Simulation summary

Calculations on zinc-blende AlP with PBE+D3 yield a calculated minimum direct band gap of 3.245 eV. As measured, it has a smallest direct gap of 3.56 eV (300 K).
With LDA (VWN), we obtain for WMo3S7Se (P3m1) (-1% biaxial strain in the (0001) plane) a calculated minimum direct band gap of 1.330 eV.
Calculations on anti-Ruddlesden-Popper Sr4P2O (I4/mmm, tetragonal) (+1.5% isotropic strain within the (001) plane) with PBE yield a calculated minimum direct band gap of 1.324 eV.
Calculations on alpha-PtO2 (P6_3mc, hexagonal) (-3% strain along [1-100], no Poisson relaxation) with HSE06@PBE yield a calculated minimum direct band gap of 3.426 eV.
With r2SCAN+D3(BJ), we obtain for MgSn5O6 (P4mm) (+2.4% biaxial strain in the (001) plane) a calculated minimum direct band gap of 1.813 eV.
With LDA, we obtain for ordered Hg0.25Zn0.75S (Cm, monoclinic) a calculated minimum direct band gap of 1.042 eV.
With SCAN, we obtain for Li6PBi (P-6m2, hexagonal) (+0.75% isotropic strain within the (0001) plane) a calculated minimum direct band gap of 1.538 eV.
With PBE, we obtain for orthorhombic Ca2Si (Pnma, orthorhombic) (shear strain of +5.4% between the [100] and [010] directions) a calculated minimum direct band gap of 0.196 eV. Experiment gives unstrained Ca2Si (Pnma) a band gap of 0.9 eV (298 K).